First-principles data

Ni6Co (No. 12), (100) face, 9.9 Å thin film by DFT-r2SCAN → vacuum work function 4.6 eV
B20 manganese monosilicide, (001) face, 8.9 Å thin film by DFT (LDA) → vacuum work function 4.6 eV
bismuth(III) selenide, neutral bismuth monovacancy (VBi) in a sheet, 35-atom simulation cell by DFT-PBE (remark: doubtful) → vacuum work function 6.0 eV
NiCoGeSi (No. 4), (100) face, 4.6 Å thin film by DFT-PBE → vacuum work function 4.6 eV
MoHfN2 (No. 187), (11-20) face, 6.0 Å thin film by DFT-PBEsol → vacuum work function 4.0 eV
WSi2, (110) film, about 11 Å thick by DFT-PBE → vacuum work function 4.3 eV
WTiSi2 (P-6m2), (010) surface, 8.9 Å film by DFT (LDA) → vacuum work function 3.8 eV
Zn2PBr (No. 156), isolated sheet, 4 layers thick by PBE+D3(BJ) (remark: doubtful) → vacuum work function 4.0 eV
rutile vanadium dioxide (No. 136), (100) face, 9.2 Å thin film by DFT-PBE → vacuum work function 5.8 eV; vs experiment: VO2 (P21/c): work function 4.81 eV
CuCoSbAs (No. 156), (11-20) face, 3.8 Å thin film by DFT-PBEsol → vacuum work function 4.5 eV
Zr2InC MAX phase (P63/mmc), (10-10) surface, 8.7 Å film by DFT-PBEsol → vacuum work function 3.6 eV
HfSTe (No. 186), isolated sheet, 4 layers thick by optB86b-vdW → vacuum work function 5.4 eV
Mn2SbBi (P-6m2), (11-20) surface, 8.4 Å film by PW91 → vacuum work function 4.2 eV
Si3C2Ge (I-4m2), (100) surface, 4.9 Å film by DFT-PBE → vacuum work function 5.0 eV
RuO2 (Pa-3), (001) surface, 4.8 Å film by RPBE → vacuum work function 4.9 eV; vs experiment: RuO2 (P42/mnm): work function 5.1 eV
NiCoGeSi3 (No. 160), (11-20) face, 7.6 Å thin film by DFT-PBEsol → vacuum work function 5.0 eV
CsCl-type AlIr, (110) face, 6.3 Å thin film by DFT (LDA) → vacuum work function 5.3 eV
Si2CGe (No. 156), (11-20) face, 8.5 Å thin film by DFT-PBEsol → vacuum work function 4.4 eV
Al3Ba3SiGe2 (No. 155), (10-10) face, 4.4 Å thin film by DFT-PBEsol (remark: doubtful) → vacuum work function 2.2 eV
cubic rhodium silicide (No. 198), (001) face, 7.1 Å thin film by DFT-r2SCAN → vacuum work function 4.6 eV
Ga2CO (P3m1), (11-20) surface, 9.9 Å film by PW91 (remark: doubtful) → vacuum work function 4.8 eV
Zr3CN2 (P-3m1), (10-10) surface, 8.5 Å film by DFT-PBEsol → vacuum work function 3.6 eV
MgScPtSi (P63mc), (10-10) surface, 11.2 Å film by DFT-PBEsol → vacuum work function 3.3 eV
fcc cobalt, (110) face, 4.9 Å thin film by DFT-PBEsol → vacuum work function 4.5 eV; vs experiment: Co (fcc, Fm-3m): work function 5 eV
AlPt2Mg (No. 4), (001) face, 14.9 Å thin film by WC → vacuum work function 4.1 eV
ordered PdGe0.5Si0.5 (No. 31), (100) face, 7.0 Å thin film by DFT (LDA) → vacuum work function 4.8 eV
TiWGa6 (C2/m), (010) surface, 9.5 Å film by DFT-PBE → vacuum work function 4.4 eV
manganese phosphide, (100)-oriented film, thickness of about 8 Å, with substitution of the outermost P by Te by DFT-HSE06 (remark: doubtful: this k-mesh is coarse for a metal) → vacuum work function 4.6 eV
ordered W0.5Mo0.5Si2, (100)-oriented film, approximately 8 Å in thickness, {001}-oriented in the parent tetragonal frame, aluminum in place of the outermost silicon by RPBE → vacuum work function 3.2 eV
WC-type niobium mononitride (No. 187), (11-20) face, 5.9 Å thin film by DFT-PBE → vacuum work function 4.0 eV; vs experiment: NbN (phase not stated): work function 3.92 eV
Ru3RhCo2Al6 (P2/m), (100) surface, 6.2 Å film by DFT-PBEsol → vacuum work function 4.8 eV
B2 CoHf, (110) face, 6.7 Å thin film by DFT-PBE → vacuum work function 4.0 eV